First-principles data

F-modified Cu(111) (9.1 F nm⁻² added to the bare surface), recoil ejection of Cu from the surface, kick along the outward normal to Cu, 9 Cu-Cu and 2 Cu-F bonds to the surface, 1.33 Å below the highest atom, 0.66 nm² cell at 0 K, one trajectory at 5.908 eV recoil by r²SCAN molecular dynamics (remark: may be off, as the trajectory didn't conserve energy well) -> spin moment inside the atomic spheres of the copper at 13.79 fs 0.00 μB, spin moment inside the atomic spheres of the copper at 25.24 fs 0.00 μB, spin moment inside the atomic spheres of the copper at 39.91 fs 0.00 μB, spin moment inside the atomic spheres of the copper at 55.65 fs 0.00 μB, spin moment inside the atomic spheres of the copper at 70.11 fs 0.00 μB, spin moment inside the atomic spheres of the copper at 89.39 fs 0.00 μB